PBEsol run on Ba4InSnSb2O12 in R-3m finished: volume = 14.4 Å³ per atom
r2SCAN run on Ru2NbTi in Cmmm finished: volume = 15.1 Å³ per atom
r2SCAN run on Sn18Al14La6Ge2Sb19 in P-3m1 finished: volume = 32.0 Å³ per atom
r2SCAN run on WTiScC3 in P3m1 finished: volume = 10.8 Å³ per atom
r2SCAN run on IrLaCa3 in Pm-3m finished: volume = 34.2 Å³ per atom
r2SCAN run on SnZr3O8 in I-42m finished: volume = 11.4 Å³ per atom
r2SCAN+rVV10 run on La7Te8 in Fm-3m finished: volume = 35.6 Å³ per atom
r2SCAN run on Sc6Fe16Ga7 in Fm-3m finished: volume = 14.8 Å³ per atom
r2SCAN+U run on MoAlBiO6 in Pna21 finished: volume = 11.6 Å³ per atom
r2SCAN run on MoNi3Cu4O8 in R-3m finished: volume = 11.1 Å³ per atom
r2SCAN run on YZr4N6 in Cmcm finished: volume = 12.8 Å³ per atom
r2SCAN run on AuBiO2 in P212121 finished: volume = 17.3 Å³ per atom
r2SCANh run on Sc2CdO4 in Fd-3m finished: volume = 12.9 Å³ per atom
r2SCAN run on CdZn3Te4 in P-43m finished: volume = 30.2 Å³ per atom
r2SCAN run on AlLa2I3 in P-6m2 finished: volume = 38.9 Å³ per atom
r2SCAN run on Bi2LaSrS4F2 in P4mm finished: volume = 22.3 Å³ per atom